First-principles data

| Compound | Space group | System | Theory | Remark | Result |
|---|---|---|---|---|---|
| Al5P4As | I-4 | - | DFT-PBEsol | doubtful | m$_{e}$* 0.32 m_0 |
| trigonal ordered Sc$_{0.5}$In$_{0.5}$N | No. 156 | +0.75% biaxial strain in the (0001) plane | PET-OMat-S+D3(BJ) (machine-learned potential) | - | strain energy E$_{s}$ 1.018 meV/atom; average in-plane stress (σ$_{xx}$ + σ$_{yy}$)/2 (tensile > 0) 1.421 GPa |
| ZnN2O6 | Pa-3 | -1.5% biaxial strain in the (110) plane | DFT-PBEsol | doubtful | m$_{e}$* 6.75 m_0 |
| orthorhombic RbCo$_{2}$F$_{5}$ | No. 74 | - | PBE+U | - | magnetic moment per atom 0.0 μB per atom |
| trigonal InBAlN$_{3}$ | No. 156 | - | DFT-PBEsol | - | m$_{e}$* 0.27 m_0 |
| monoclinic Ba$_{2}$VCrO$_{5}$ | No. 9 | - | PBE+U | - | a-axis lattice constant 17.46 angstrom; lattice parameter b 5.826 angstrom; cell length c 5.777 angstrom; lattice angle β of the conventional cell 109.2 deg |
| beta-diniobium nitride | No. 162 | -1.2% biaxial strain in the (0001) plane | DFT (LDA) | - | strain energy E$_{s}$ 5.874 meV/atom; average in-plane stress (σ$_{xx}$ + σ$_{yy}$)/2 (tensile > 0) -5.739 GPa |
| Cd4PTe2Br | Pmm2 | +2.4% uniaxial strain along [100] | HSE03 | - | calculated band gap 0.9 eV |